{"compound": "ThTa₆Cl₁₈", "space_group": "R3̄, #148", "method": "r2SCAN+rVV10", "Cl 3p-band center vs. VBM (occupied states) [eV]": -4.81}
{"compound": "BaCoCm₂S₅", "space_group": "I4/mcm, #140", "method": "r2SCAN", "occupied Cm 5f band center relative to the VBM [eV]": -2.95, "per-atom electron population of the occupied S(3p) states": 4.8, "S 3p-band center vs. VBM (occupied states) [eV]": -2.70}
{"compound": "Sr2Cu2PuS5", "space_group": "C2/m", "method": "r2SCAN", "S 3p-band center vs. VBM (occupied states) [eV]": -3.18}
{"compound": "RbAgPuCl6", "space_group": "P-31c", "method": "r2SCAN+U", "Pu 5f-band center vs. VBM (occupied states) [eV]": -2.38, "per-atom electron population of the occupied Cl(3p) states": 5.4, "Cl 3p-band center vs. VBM (occupied states) [eV]": -2.36}
{"compound": "RbPbSb", "space_group": "Pnma", "method": "r2SCAN+rVV10", "Sb 5s-band center vs. VBM (occupied states) [eV]": -8.88, "per-atom electron population of the occupied Sb(5p) states": 3.8, "Sb 5p-band center vs. VBM (occupied states) [eV]": -2.12}
{"compound": "KLiPa₂S₅", "space_group": "I4/mcm, #140", "method": "r2SCAN", "S 3p-band center vs. VBM (occupied states) [eV]": -3.77}
{"compound": "Cs₄PdP₂Se₈", "space_group": "P2₁/c, #14", "method": "r2SCAN+rVV10", "Se 4p-band center vs. VBM (occupied states) [eV]": -2.05}
{"compound": "Ag₂BeGeS₄", "space_group": "I4̄, #82", "method": "r2SCAN", "S 3p-band center vs. VBM (occupied states) [eV]": -3.14}
{"compound": "Bi5Al3Cl12", "space_group": "R-3c", "method": "r2SCAN+rVV10", "Cl 3p-band center vs. VBM (occupied states) [eV]": -2.46}
{"compound": "GeV₄Se₄S₄", "space_group": "F4̄3m, #216", "method": "r2SCAN", "Se 4p-band center vs. VBM (occupied states) [eV]": -3.29, "per-atom electron population of the occupied S(3p) states": 4.5, "S 3p-band center vs. VBM (occupied states) [eV]": -3.32}
{"compound": "NaTl2VBr6", "space_group": "R-3", "method": "r2SCAN+U+rVV10", "Br 4p-band center vs. VBM (occupied states) [eV]": -1.84}
{"compound": "RbGdTe₄", "space_group": "P4/nbm, #125", "method": "r2SCAN+rVV10", "Te 5s-band center vs. VBM (occupied states) [eV]": -11.34, "per-atom electron population of the occupied Te(5p) states": 4.4, "Te 5p-band center vs. VBM (occupied states) [eV]": -2.87}
{"compound": "KTlIn₂Te₄", "space_group": "I422, #97", "method": "r2SCAN+rVV10", "In 5s-band center vs. VBM (occupied states) [eV]": -5.38, "per-atom electron population of the occupied In(5p) states": 1.7, "per-atom electron population of the occupied Te(5s) states": 1.7, "Te 5s-band center vs. VBM (occupied states) [eV]": -10.23, "per-atom electron population of the occupied Te(5p) states": 4.5, "Te 5p-band center vs. VBM (occupied states) [eV]": -1.60}
{"compound": "K3NaTl2Br6", "space_group": "C2/m", "method": "r2SCAN+rVV10", "Br 4p-band center vs. VBM (occupied states) [eV]": -1.42}
{"compound": "RbBa₂NpS₅", "space_group": "Immm, #71", "method": "r2SCAN+rVV10", "Np 5f-band center vs. VBM (occupied states) [eV]": -1.36, "per-atom electron population of the occupied S(3p) states": 4.9, "S 3p-band center vs. VBM (occupied states) [eV]": -2.01}
{"compound": "CsRbWSe4", "space_group": "P21/m", "method": "r2SCAN+rVV10", "Se 4p-band center vs. VBM (occupied states) [eV]": -1.81}